Computed values

titanium mononitride [#225], cleavage along a (100) plane doped with O at N sites, 2.79 O/nm² (1 per 4 in-plane primitive cells), charge-neutral cell, cleaved between planes 2.12 Å apart, Ti and N in the outermost layer of both faces; PBEsol on rescaled r2SCAN geometries (remark: not checked against measurements); change in the work of rigid separation from the pure host value, per oxygen atom: -0.33 eV; peak cohesive stress in unrelaxed cleavage, approximated by the stress at r2SCAN's peak-stress opening: 32.3 GPa; relative change in peak traction compared with the pure crystal, estimated at the r2SCAN peak opening: -3.6 %